SrGa7 (space group P4/mmm) | linear response in PBEsol | electron-phonon interaction constant λ 0.45
NaTl2Sn (space group I4/mmm) | linear response in PBEsol | electron-phonon interaction constant λ 0.87
Mg2IrH2 (space group Cmmm) | linear response in r²SCAN | electron-phonon interaction constant λ 0.32
Ra3Pt2 (space group R-3m) | linear response in PBEsol | electron-phonon interaction constant λ 0.17